formula; symmetry; system; theory; result; experiment
NiSe2; P-3m1; -; r²SCAN+D3(BJ); "lattice constant a 3.543 Å; cell length c 4.947 Å; crystal density 6.689 g/cm³; average nearest-neighbour interatomic distance 2.380 Å; average nearest-neighbor distance around Ni (CN = 6) 2.380 Å"; NiSe2 (pyrite, Pa-3): density = 6.72 g/cm³ (powder, 298 K, pycnometry)
PbSiGe2; C2/m; +3% uniaxial strain along [010], other dimensions held; optPBE-vdW; density of states N(E) averaged over approximately EF ± 0.2 eV 0.080 states/eV per atom; -
NbMo5PtAg; Pmm2; -; PET-MAD-S 1.6 (machine-learned potential); incompressibility 201 GPa; -
Ta2Mo2S7Se; #156; -; rVV10; wavenumber of the lowest-lying optical phonon at the Brillouin zone centre (negative if imaginary) 19.49 cm^-1; -